At the r²SCAN+rVV10 on rescaled PBEsol geometries level, cleavage through a sheet of interstitial H in the (0001) plane of cobalt metal (P6_3/mmc) (9.56 H per nm² or 1 per 2 primitive cells of the plane, neutral cell, cut between atomic planes 1.98 Å apart) (remark: not checked against measurements) shows a change in unrelaxed cleavage energy per H atom with respect to the pristine crystal of -0.62 eV, a maximum traction under rigid separation (estimated at the PBEsol peak-traction opening) of 31.7 GPa and a relative change in peak traction with respect to the pure crystal, estimated at the PBEsol peak opening of -13.9 %.
At the PBEsol on rescaled r²SCAN geometries level, cleavage through a sheet of interstitial H in the (111) plane of copper (Fm-3m) (9.04 H per nm² or 1 per 2 primitive cells of the plane, neutral cell, cut between atomic planes 2.06 Å apart) (remark: not checked against measurements) shows a change in unrelaxed cleavage energy per H atom with respect to the pristine crystal of -0.53 eV, an ideal cleavage strength (rigid separation, estimated at the opening where the r2SCAN stress peaks) of 19.4 GPa and a relative change in peak traction compared with the pure crystal, estimated at the r2SCAN peak opening of -17.6 %.
According to PBEsol on rescaled r²SCAN geometries, cleavage through a sheet of interstitial H in the (111) plane of aluminium (Fm-3m) (7.26 H per nm² or 1 per 2 primitive cells of the plane, neutral cell, cut between atomic planes 2.30 Å apart) (remark: not checked against measurements) has a change in unrelaxed cleavage energy per H atom with respect to the pristine crystal of -0.44 eV, an ideal cleavage strength (rigid separation, estimated at the opening where the r2SCAN stress peaks) of 9.00 GPa and a relative change in peak traction compared with the pure crystal, estimated at the r2SCAN peak opening of -26.2 %.
At the r²SCAN level, cleavage through a sheet of interstitial H in the (111) plane of elemental silicon (Fd-3m) (15.61 H per nm² or 2 per primitive cell of the plane, neutral cell, cut between atomic planes 2.36 Å apart) (remark: not checked against measurements; the guests by themselves already part the crystal) shows a change in unrelaxed cleavage energy per H atom with respect to the pristine crystal of -1.27 eV, a critical cleavage stress σ_c for rigid separation of 0.05 GPa and a relative change in maximum cleavage stress compared with the pristine crystal of -99.8 %.